Calculated properties

We ran r2SCAN on Al at the (10-13)[1-210] symmetric tilt grain boundary of hcp Ru (most compressed Ru substitutional site, solute coverage 1/0.67 nm⁻²) (remark: this method missed its lab check) and found that its segregation energy from a substitutional site in bulk Ru (negative if bound) is -0.32 eV.